Crystal; Symmetry; Case; Functional; Result
rhombohedral InBP2; #160; -1.2% axial strain in the [1-100] direction; PBEsol; "mean density of states in a window of roughly ±0.2 eV centred on EF 0.119 states/eV per atom; ΔE vs. the undeformed cell 0.753 meV per atom; stress along the uniaxial loading direction (positive for tension) -1.094 GPa"
cubic AlLa; #221; in the MgLa lattice; AM05; "mean density of states in a window of roughly ±0.2 eV centred on EF 0.443 states/eV per atom; mean Fermi speed 4.590 10⁵ m/s; isotropically averaged Drude plasma energy 3.055 eV; direction-averaged ρλ 31.84 10⁻¹⁶ Ω m²"
ZrTi3Zn4; P4mm; -; r2SCAN+rVV10; mean density of states in a window of roughly ±0.2 eV centred on EF 0.777 states/eV per atom
trigonal BaAl2H2; #164; -; HSE06; "mean density of states in a window of roughly ±0.2 eV centred on EF 0.036 states/eV per atom; polycrystalline shear modulus in the Voigt-Reuss-Hill approximation 38.50 GPa; VRH-averaged elastic modulus E 88.47 GPa; c11 117.2 GPa; c12 21.11 GPa; c13 19.19 GPa"
FeSi-type PdAl; -; -; SCAN; mean density of states in a window of roughly ±0.2 eV centred on EF 0.253 states/eV per atom
orthorhombic HfZrNiSi3; #38; -; HSE06; "mean density of states in a window of roughly ±0.2 eV centred on EF 0.425 states/eV per atom; polycrystalline shear modulus in the Voigt-Reuss-Hill approximation 59.36 GPa; VRH-averaged elastic modulus E 154.2 GPa; polycrystalline Poisson's ratio ν (Hill average) 0.299; longitudinal acoustic velocity (polycrystalline average) 5.422 km s⁻¹; transverse acoustic velocity vT in polycrystalline form 2.903 km s⁻¹"
tetragonal TiRhCuSi2; #119; -; HSE12; mean density of states in a window of roughly ±0.2 eV centred on EF 0.284 states/eV per atom
orthorhombic VPt5; #65; -; LDA; "mean density of states in a window of roughly ±0.2 eV centred on EF 1.202 states/eV per atom; spin polarisation of the electronic states near the Fermi level 14.45 %; largest on-site spin moment 0.432 Bohr magnetons"
rhombohedral Cu5Mg; #155; -; r2SCAN+SOC; mean density of states in a window of roughly ±0.2 eV centred on EF 0.289 states/eV per atom
tetragonal Al2PtPd; #123; -; r2SCAN; "mean density of states in a window of roughly ±0.2 eV centred on EF 0.314 states/eV per atom; mean Fermi speed 9.795 10⁵ m/s"
cubic LiAu2Si; #225; -; r2SCAN; "mean density of states in a window of roughly ±0.2 eV centred on EF 0.243 states/eV per atom; mean Fermi speed 10.56 10⁵ m/s; isotropically averaged Drude plasma energy 7.007 eV; direction-averaged ρλ 11.00 10⁻¹⁶ Ω m²"
orthorhombic SrAg2PbS4; #23; in the SrAg2GeS4 lattice; HSE06; mean density of states in a window of roughly ±0.2 eV centred on EF 0.331 states/eV per atom
tetragonal Zr2CuSn; #123; -; HSE12s; "mean density of states in a window of roughly ±0.2 eV centred on EF 0.689 states/eV per atom; mean Fermi speed 3.671 10⁵ m/s; polycrystalline shear modulus in the Voigt-Reuss-Hill approximation 40.86 GPa; VRH-averaged elastic modulus E 109.0 GPa; c11 143.7 GPa; c12 79.87 GPa"
In5PAs2Sb2; C2/m; +6.75% shear strain between [001] and [010]; LDA; mean density of states in a window of roughly ±0.2 eV centred on EF 0.508 states/eV per atom
Ba2Ag2Al; Immm; -; HSE12s; mean density of states in a window of roughly ±0.2 eV centred on EF 0.637 states/eV per atom
tetragonal RhCu2Ga; #123; -; PBEsol; "mean density of states in a window of roughly ±0.2 eV centred on EF 0.228 states/eV per atom; mean Fermi speed 6.644 10⁵ m/s; polycrystalline shear modulus in the Voigt-Reuss-Hill approximation 78.65 GPa; VRH-averaged elastic modulus E 207.1 GPa; c11 257.9 GPa; c12 180.4 GPa"
monoclinic NbAl; #8; -; r2SCAN; "mean density of states in a window of roughly ±0.2 eV centred on EF 0.543 states/eV per atom; isotropically averaged Drude plasma energy 2.206 eV; direction-averaged ρλ 28.45 10⁻¹⁶ Ω m²"
tetragonal HfPdNi2Ge2; #99; +1% biaxial strain parallel to (001); PBEsol; "mean density of states in a window of roughly ±0.2 eV centred on EF 1.002 states/eV per atom; isotropically averaged Drude plasma energy 3.515 eV; free-carrier plasma energy in the ab plane 3.831 eV; direction-averaged ρλ 11.22 10⁻¹⁶ Ω m²; (ρλ)_ab 9.730 10⁻¹⁶ Ω m²; out-of-plane (c-axis) ρλ product 16.18 10⁻¹⁶ Ω m²"
rhombohedral LaPt4Al3; #166; -; HSE06; "mean density of states in a window of roughly ±0.2 eV centred on EF 0.238 states/eV per atom; polycrystalline shear modulus in the Voigt-Reuss-Hill approximation 62.94 GPa; VRH-averaged elastic modulus E 164.2 GPa; c11 249.9 GPa; c12 118.1 GPa; c13 90.72 GPa"
tetragonal TaTi2Mo5; #139; -; HSE06; mean density of states in a window of roughly ±0.2 eV centred on EF 0.984 states/eV per atom
tetragonal RuIrAu2; #119; -; PBEsol; "mean density of states in a window of roughly ±0.2 eV centred on EF 1.224 states/eV per atom; mean Fermi speed 2.690 10⁵ m/s; polycrystalline shear modulus in the Voigt-Reuss-Hill approximation 74.63 GPa; VRH-averaged elastic modulus E 204.4 GPa; c11 328.8 GPa; c12 233.4 GPa"
CrB-type YGe; Cmcm; +1.2% shear strain between [010] and [100]; PBEsol; "mean density of states in a window of roughly ±0.2 eV centred on EF 0.492 states/eV per atom; mean Fermi speed 4.628 10⁵ m/s; ΔE vs. the undeformed cell 0.538 meV per atom; stress in shear 0.649 GPa"
trigonal HfTa3CN3; #156; -; PBEsol; "mean density of states in a window of roughly ±0.2 eV centred on EF 0.362 states/eV per atom; polycrystalline shear modulus in the Voigt-Reuss-Hill approximation 182.0 GPa; VRH-averaged elastic modulus E 461.7 GPa; c11 609.5 GPa; c12 194.6 GPa; c13 191.8 GPa"
CaRu3B2; P6/mmm; on the lattice of CaCo3B2; r2SCAN; "mean density of states in a window of roughly ±0.2 eV centred on EF 0.700 states/eV per atom; isotropically averaged Drude plasma energy 6.157 eV; free-carrier plasma energy in the ab plane 4.917 eV; free-carrier plasma energy in the c direction 8.084 eV; direction-averaged ρλ 6.561 10⁻¹⁶ Ω m²; (ρλ)_ab 9.377 10⁻¹⁶ Ω m²"